Computed values

Crystal, System, Theory, Remark, Result
one additional Ar atom incorporated in an amorphous TaN matrix, "in one cell, at the most stable site, with nearby atoms N 2.54, N 2.68, Ta 2.75, Ta 2.76, N 2.81, Ta 2.83, N 2.84, N 2.85, Ta 2.86, N 2.91, Ta 3.25, Ta 3.26, Ta 3.37, Ta 3.45, Ta 3.48 Å away", DFT (r2SCAN), a learned potential made the glass, Bader charge on Ar -0.13 e; Ar partial volume (approx.) 9.8 Å3; maximum host-atom displacement (N atom) 0.25 Å
4H-SiC(11-20)/SiO2 interface structure, O atom (bonded to 2 Si at 1.63 Å with an angle of 131°; 2.2 Å from the defect's centre; 0.8 Å into the 4H-SiC from the interface) at a Si vacancy (charge -1; spin moment 1 μB; 2.2 Å into the 4H-SiC from the interface) in a stack, hybrid DFT (HSE06), one small model of the interface; includes a wider rearrangement of the stack; atoms move off their sites, ground-state IAO charge of O -0.89 e
pristine am-HfO2 surface, "C atom (in C5H7O2; bonded to 3 H and C; one of 2 alike) of reacted acetylacetone (enol) (split into C5H7O2 (on Hf) and H (on O)), coverage 0.84 per nm²", r²SCAN+rVV10, "one small patch, and a learned potential made the glass; other products may be lower", interatomic distance between bonded C and H atoms 1.09 Å; interatomic distance between bonded C atoms 1.50 Å; vertical distance above the highest heavy atom of the adsorbate-free surface 2.1 Å
a-In–Ga–Zn–O with cation ratio In:Ga:Zn = 4:1:1, "In atom (bonded to 6 O; 3.84 Å from the defect) at an O vacancy with one H 3.5 Å away (charge -1; as H on metal; the missing O was bonded to 2 In and 1 Ga; the metals nearest to the vacant site are In at 1.7 Å, In at 1.8 Å, In at 2.1 Å, In at 3.0 Å and In at 3.6 Å)", DFT (r2SCAN), "not checked against measurements; a learned potential made the glass; it may ionize in a larger cell; metals trap two of the electrons, and in HSE06 such forms are almost never as stable as charge +1; without the cell's charged background, about 0.2 eV higher per unit of positive charge; with the core hole its sign may differ", initial-state In 1s core-level binding energy shift relative to the In average in the defect-free film -0.14 eV; initial-state In 1s core-level binding energy shift relative to the same atom in the defect-free structure -0.01 eV